Calculated properties

Zn3(PO4)2 (P-1, No. 2); HSE; computed band gap 5.32 eV
CaAlO2 (P1, No. 1); r²SCAN; net magnetic moment 0.00 μB per atom